Computed values

[r2SCAN meta-GGA] Ga7Co8Ge5 (space group P3m1), (0001) face: meta-GGA (r2SCAN) adsorption energy for *C = 3.20 eV, r²SCAN adsorption energy of CH3 = 0.50 eV, atomic carbon adsorption energy minus CH3 adsorption energy from the r²SCAN meta-GGA = 2.70 eV
[r2SCAN meta-GGA] Ir2La (space group Fd-3m): magnetic moment = 0.0 μB per atom
[r2SCAN meta-GGA] Sc2TiO5 (space group P21/c): crystallographic density Dx = 3.61 g/cm3, energy above the lowest-energy combination of other phases = -22 meV per atom, cohesive energy (E_coh) = 7.05 eV per atom
[r2SCAN meta-GGA] NiLa4BaS4 (space group Cmcm): E_f = -1.9 eV per atom